Calculated properties

We ran r2SCAN on HSE06 geometries on a vacancy on the boron sublattice next to nitrogen-site carbon (VB–CN) in hexagonal boron nitride (at the measured lattice, charge -1, spin 1/2, about C1 symmetry, nucleus: N with 2 B at 1.47 to 1.59 Å and 1 C at 1.59 Å, 1.59 Å from the atom with the most spin) (remark: a lower, rearranged state exists; in a test radical the isotropic part was over 25% off the all-electron value) and found that its isotropic part of the nitrogen-14 hyperfine tensor is 1.75 MHz and its ¹⁴N anisotropic hyperfine constant b (A∥ = a + 2b) is 3.39 MHz.